Computed values

Formula	Symmetry	System	Theory	Remark	Result
the reaction AlHCl* → AlCl* + H* on Al-terminated θ-CuAl2(001)	-	-	RPBE//rev-vdW-DF2	this method puts whole depositions too far uphill	reaction energy for separately adsorbed reactants and products 0.44 eV
Gd,F-codoped monoclinic Hf0.5Zr0.5O2 (P21/c) with Gd on 3.12% of cation sites and F on 1.56% of anion sites	-	fully relaxed Zr16Hf15GdO63F supercell, one special quasi-random structure	PBEsol	not checked against measurements; 4f levels left out	theoretical band gap (counting any defect levels) 3.8 eV
gas-phase dissociation Et2S → CH3CHSCH2CH3 + H	-	parent molecule: diethyl sulfide	CCSD(T)//ωB97X-D3(BJ)	not checked against measurements	bond dissociation energy at 0 K 3.91 eV
amorphous In-Ga oxide (In:Ga = 1:5)	-	In atom (bonded to 5 O at 2.07 to 2.37 Å), defect-free, quenched sample 1	r2SCAN with semicore states	such values missed their lab check, which had only other elements; a learned potential made the glass	¹¹⁵In NQCC (C_Q) 437 MHz
sublimation 1/2 In2(C7H17N2O)2(Me)4(s) → InC9H23N2O(g) (C7H17N2O has SMILES CN(C)CC([O-])CN(C)C)	-	molecular crystal, space group P-1, 1 formula unit per primitive cell, an ordered model of a disordered crystal	rev-vdW-DF2	this method missed its lab check on differences between like compounds; probably too high, as the crystal has no thermal expansion or disorder; a very soft mode may overstate the entropy and pressure	ΔS_sub(298 K, 1 bar) 242 J/(mol K)
Ru2Al3	I4/mmm	-	r2SCAN with spin–orbit coupling + Boltzmann transport	the same calculation in r2SCAN missed its lab check	a-axis phonon-limited resistivity at 673 K 16.7 μΩ-cm; ρ_c(673 K), phonon-limited 57.4 μΩ-cm; direction-averaged phonon-limited resistivity at 673 K 21.9 μΩ-cm
SiO2 in non-crystalline form	-	reaction Si-O + H2O → Si-OH + H-O of one molecule with one Si-O bond, one site chosen for a low-lying TS, d(Si–O) = 1.61 Å, ∠Si–O–Si = 132°, 4 O on the attacked Si, 2 Si on the leaving O	r2SCAN+rVV10	not checked against measurements; a learned potential made the glass	reactant complex energy with respect to the isolated molecule and the empty glass -0.44 eV
second transition state in the aqueous cleavage of the Si-H bond of Si(BH3⁻)(SiH3)(OH)-H (a cluster model of silicon with boron) by F⁻	-	3 further explicit waters, etchant at 1 mol/L, associative path; at this point: Si-H breaks and 2 H transfers	B3LYP-D4/C-PCM	continuum solvation is poor at so high a charge	interatomic distance r(Si-H) for the bond to the departing group 2.362 angstrom; unsigned wavenumber of the imaginary mode 271 cm^-1